Simulation summary

Calculations on interstitial beryllium diffusion in Zr (P6_3/mmc, no. 194) with r²SCAN yield a m_Be at the TS of 0 μB, a relaxation volume at the saddle point of 9.6 Å³ and a d_min(Be-Zr) at the TS of 2.41 Å.